Computed values

At the DD-RSH-CAM level, interstitial H in CuAlS2 (P-4m2) shows a (−1/+1) thermodynamic transition level above the valence band edge of 1.66 eV and a (−1/+1) thermodynamic transition level below the conduction band edge of 1.84 eV.
According to HSE06, interstitial N in Y2(CN2)3 (C2/m) has a (−3/−1) thermodynamic transition level above the valence band edge of 2.98 eV and a (−3/−1) thermodynamic transition level below the conduction band edge of 0.59 eV.
According to HSE06, interstitial O in tausonite (SrTiO₃) (remark: further charges may be stable; The perfect crystal gains by a distortion that a defect or a carrier set off in another calculation, so it is probably unstable at 0 K, and these numbers are for the undistorted form) has a (−2/0) thermodynamic transition level above the valence band edge of 2.21 eV and a (−2/0) thermodynamic transition level below the conduction band edge of 1.13 eV.
At the PBE0 level, a complex of a Mg atom occupying a Hf lattice site and a La atom occupying a Zr lattice site in monoclinic ordered Hf₀.₅Zr₀.₅O₂ (Pc) (atomically ordered alloy) (remark: the host may rearrange around La_Zr–Mg_Hf(0); the host may rearrange around La_Zr–Mg_Hf(-1)) shows a (−1/0) thermodynamic transition level above the valence band edge of 1.45 eV.
At the HSE06 level, a complex of the K interstitial and a Hf atom occupying a Si lattice site in α-quartz SiO₂ (remark: the host may rearrange around Hf_Si–K_i(-1)) shows a (−1/+1) thermodynamic transition level above the valence band edge of 6.35 eV and a (−1/+1) thermodynamic transition level below the conduction band edge of 1.43 eV.
According to DD-RSH-CAM, interstitial H in NaErO2 (C2/c) (remark: 4f levels left out) has a (−1/+1) thermodynamic transition level above the valence band edge of 5.36 eV and a (−1/+1) thermodynamic transition level below the conduction band edge of 2.19 eV.
According to DD-RSH-CAM, Li on Ca's site in perovskite CaZrS3 (Pnma) has a (−1/+1) thermodynamic transition level above the valence band edge of 0.70 eV and a (−1/+1) thermodynamic transition level below the conduction band edge of 1.52 eV.
At the HSE06 level, a P-on-F antisite in tetragonal BaZnPF (P4/nmm) (remark: further charges may be stable) shows a (−1/0) thermodynamic transition level above the valence band edge of 0.97 eV and a (−1/0) thermodynamic transition level below the conduction band edge of 0.26 eV.
According to r2SCAN with HSE06 band edges, a F atom occupying an O lattice site in orthorhombic SrO₂ (Pnma) (crystallographic site 4c, frac. coords. [0.37, 0.25, 0.57]) (remark: further charges may be stable) has a (−1/0) thermodynamic transition level above the valence band edge of 1.62 eV and a (−1/0) thermodynamic transition level below the conduction band edge of 2.63 eV.
According to r2SCAN+rVV10 with HSE06 band edges, a Mn atom occupying a Sn lattice site in tetragonal MgHgSn₂As₄ (I-4) (Wyckoff position 2b at (0, 0, 0.5)) (remark: further charges may be stable) has a (−1/0) thermodynamic transition level above the valence band edge of 0.04 eV and a (−1/0) thermodynamic transition level below the conduction band edge of 0.41 eV.
At the HSE06 level, a Se atom occupying an As lattice site in cubic Mg₃As₂ (Ia-3) (Wyckoff 24d, x = 0.27, y = 0, z = 0.25) shows a (0/+1) thermodynamic transition level above the valence band edge of 2.02 eV and a (0/+1) thermodynamic transition level below the conduction band edge of 0.03 eV.
At the r2SCAN with HSE06 band edges level, a S atom occupying an O lattice site in monoclinic HfO₂ (site multiplicity 4, Wyckoff letter e, coordinates 0.43 0.17 0.66) (remark: further charges may be stable) shows a (+2/+4) thermodynamic transition level above the valence band edge of 1.38 eV, a (+2/+4) thermodynamic transition level below the conduction band edge of 4.31 eV, a (0/+2) thermodynamic transition level above the valence band edge of 1.91 eV, a (0/+2) thermodynamic transition level below the conduction band edge of 3.78 eV, a (−2/0) thermodynamic transition level above the valence band edge of 5.49 eV and a (−2/0) thermodynamic transition level below the conduction band edge of 0.20 eV.
According to HSE06, a missing W atom in hexagonal ordered W₀.₇₅Mo₀.₂₅Se₂ (P-6m2) (1a (0, 0, 0)) has a (−1/0) thermodynamic transition level above the valence band edge of 0.57 eV, a (−1/0) thermodynamic transition level below the conduction band edge of 0.86 eV, a (−2/−1) thermodynamic transition level above the valence band edge of 1.06 eV and a (−2/−1) thermodynamic transition level below the conduction band edge of 0.37 eV.
According to r2SCAN+rVV10 with HSE06 band edges, interstitial As in monoclinic K₃BAs₂ (C2/c) (remark: further charges may be stable) has a (−1/0) thermodynamic transition level above the valence band edge of 1.43 eV and a (−1/0) thermodynamic transition level below the conduction band edge of 0.68 eV.
According to r2SCAN with HSE06 band edges, a missing Hf atom in beta-HfMo₂O₈ (C2/c) has a (0/+1) thermodynamic transition level above the valence band edge of 1.55 eV, a (0/+1) thermodynamic transition level below the conduction band edge of 2.83 eV, a (−1/0) thermodynamic transition level above the valence band edge of 1.85 eV, a (−1/0) thermodynamic transition level below the conduction band edge of 2.52 eV, a (−4/−1) thermodynamic transition level above the valence band edge of 2.16 eV and a (−4/−1) thermodynamic transition level below the conduction band edge of 2.22 eV.
At the r2SCAN with HSE06 band edges level, a Ti atom occupying a Ta lattice site in orthorhombic Ta₂Pd₃Se₈ (Pbam) shows a (−1/0) thermodynamic transition level above the valence band edge of 0.11 eV and a (−1/0) thermodynamic transition level below the conduction band edge of 1.12 eV.